With r2SCAN+rVV10, we obtain for H2O adsorbed on a full inhibitor layer of ethanol (bound by EtOH + OH* → C2H5O* + H2O; 3.4 per nm²) on amorphous SiO2 surface bearing 4.1 OH groups per nm² (1.45 nm² cell) (remark: one patch of a glass that a learned potential made; the slab has a lower form) an adsorption-induced change in cell dipole moment, positive with the positive end outward of -0.09 e Å, a ZPE correction to E_ads of 0.12 eV and a harmonic adsorption entropy at 250 °C and 1 bar of -153 J/(mol K). With r2SCAN+rVV10, we obtain for bis(tert-butylimido)bis(dimethylamido)molybdenum adsorbed on amorphous Al2O3 surface bearing 7.2 OH groups per nm² (2.22 nm² cell) (remark: includes a surface proton's move; one patch of a glass that a learned potential made; the slab has a lower form) an adsorption-induced change in cell dipole moment, positive with the positive end outward of 0.87 e Å, a ZPE correction to E_ads of 0.13 eV and a harmonic adsorption entropy at 250 °C and 1 bar of -320 J/(mol K). With r2SCAN+rVV10, we obtain for pentakis(dimethylamido)tantalum adsorbed on bare TiN(100) slab (1.16 nm² cell) (remark: crowded by its periodic images) an adsorption-induced change in cell dipole moment, positive with the positive end outward of 0.11 e Å, a ΔΦ of -0.21 eV, a ZPE correction to E_ads of 0.15 eV and a harmonic adsorption entropy at 250 °C and 1 bar of -304 J/(mol K). Calculations on acetic acid adsorbed on (0001) surface of β-Si3N4 with 6.0 OH and 6.0 NH groups per square nanometre (1.50 nm² cell) with r2SCAN+rVV10 (remark: the slab has a lower form) yield an adsorption-induced change in cell dipole moment, positive with the positive end outward of 0.49 e Å, a ZPE correction to E_ads of 0.04 eV and a harmonic adsorption entropy at 250 °C and 1 bar of -161 J/(mol K). With r2SCAN+rVV10, we obtain for 2,2,6,6-tetramethyl-3,5-heptanedione (enol) adsorbed on amorphous HfO2 surface bearing 6.7 OH groups per nm² (2.39 nm² cell) (remark: one patch of a glass that a learned potential made) an adsorption-induced change in cell dipole moment, positive with the positive end outward of 0.59 e Å, a ZPE correction to E_ads of 0.00 eV and a harmonic adsorption entropy at 250 °C and 1 bar of -209 J/(mol K). Calculations on H2 adsorbed on a full inhibitor layer of (dimethylamino)trimethylsilane (bound by SiMe3(NMe2) + H* → SiC3H9* + C2H7N; 2.7 per nm²) on amorphous MoO3 surface bearing 4.1 OH groups per square nanometer, a model of the native oxide on Mo metal (1.46 nm² cell) with r2SCAN+rVV10 (remark: one patch of a glass that a learned potential made) yield an adsorption-induced change in cell dipole moment, positive with the positive end outward of -0.08 e Å, a ZPE correction to E_ads of 0.08 eV and a harmonic adsorption entropy at 250 °C and 1 bar of -89 J/(mol K). With r2SCAN+rVV10, we obtain for MoO2Cl2 adsorbed on bare W(110) (1.13 nm² cell) (remark: the adsorbed molecule has a nearly broken bond) an adsorption-induced change in cell dipole moment, positive with the positive end outward of 0.14 e Å, a ΔΦ of -0.24 eV, a ZPE correction to E_ads of 0.00 eV and a harmonic adsorption entropy at 250 °C and 1 bar of -193 J/(mol K). With r2SCAN+rVV10, we obtain for SiH2Cl2 adsorbed on bare Ge(100) in the p(2×2) buckled-dimer reconstruction (1.28 nm² cell) an adsorption-induced change in cell dipole moment, positive with the positive end outward of 0.04 e Å, a ZPE correction to E_ads of 0.01 eV and a harmonic adsorption entropy at 250 °C and 1 bar of -150 J/(mol K). Calculations on MoF6 adsorbed on w-CoO(0001) with a bridging OH density of 5.7 × 10¹⁴ cm⁻² (Co native oxide model) (1.40 nm² cell) with r2SCAN+rVV10 (remark: includes a rearrangement of the surface) yield an adsorption-induced change in cell dipole moment, positive with the positive end outward of -0.75 e Å, a ZPE correction to E_ads of 0.06 eV and a harmonic adsorption entropy at 250 °C and 1 bar of -177 J/(mol K). Calculations on MoF6 adsorbed on AlN(0001) surface terminated by NH2 on three quarters of the top Al and by NH3 on the remaining quarter (1.00 nm² cell) with r2SCAN+rVV10 (remark: includes a surface proton's move; the polar slab has an unscreened field) yield an adsorption-induced change in cell dipole moment, positive with the positive end outward of -1.80 e Å, a ZPE correction to E_ads of 0.14 eV and a harmonic adsorption entropy at 250 °C and 1 bar of -217 J/(mol K). With r2SCAN+rVV10, we obtain for hexanethiol adsorbed on clean Ru(0001) (1.01 nm² cell) an adsorption-induced change in cell dipole moment, positive with the positive end outward of 0.80 e Å, a ΔΦ of -1.45 eV, a ZPE correction to E_ads of -0.03 eV and a harmonic adsorption entropy at 250 °C and 1 bar of -203 J/(mol K). With r2SCAN+rVV10, we obtain for butanethiol adsorbed on 4H-SiC(0001):H (one Si–H bond per topmost Si) (0.98 nm² cell) (remark: on the hexagonally stacked one of this polytype's two terraces) an adsorption-induced change in cell dipole moment, positive with the positive end outward of -0.09 e Å, a ZPE correction to E_ads of 0.01 eV and a harmonic adsorption entropy at 250 °C and 1 bar of -159 J/(mol K). Calculations on HfCl4 adsorbed on bare Cu(110) (1.08 nm² cell) with r2SCAN+rVV10 yield an adsorption-induced change in cell dipole moment, positive with the positive end outward of -0.16 e Å, a ΔΦ of 0.18 eV, a ZPE correction to E_ads of 0.02 eV and a harmonic adsorption entropy at 250 °C and 1 bar of -182 J/(mol K). Calculations on H2 adsorbed on (110)-oriented Mo with a (2×1) superstructure of O in threefold hollows (one O per two surface Mo atoms) (1.12 nm² cell) with r2SCAN+rVV10 yield an adsorption-induced change in cell dipole moment, positive with the positive end outward of 0.05 e Å, a ΔΦ of -0.09 eV, a ZPE correction to E_ads of 0.11 eV and a harmonic adsorption entropy at 250 °C and 1 bar of -119 J/(mol K). Calculations on SiHCl3 adsorbed on Si0.5Ge0.5(100)-(2×1), with one Cl on each dimer atom (1.22 nm² cell) with r2SCAN+rVV10 (remark: one random arrangement of the alloy) yield an adsorption-induced change in cell dipole moment, positive with the positive end outward of -0.16 e Å, a ZPE correction to E_ads of 0.01 eV and a harmonic adsorption entropy at 250 °C and 1 bar of -151 J/(mol K). With r2SCAN+rVV10, we obtain for Si2H6 adsorbed on bare Si(100) in the p(2×2) buckled-dimer reconstruction (1.18 nm² cell) an adsorption-induced change in cell dipole moment, positive with the positive end outward of 0.34 e Å, a ZPE correction to E_ads of 0.02 eV and a harmonic adsorption entropy at 250 °C and 1 bar of -144 J/(mol K).